Simulation summary

Compound; Space group; System; Method; Density of states N(E) averaged over approximately E_F ± 0.2 eV [states/eV per atom]
tetragonal CoSiZr; P4/nmm; (1 0 0) face, film 9.3 angstroms in thickness; r2SCAN+rVV10; 0.663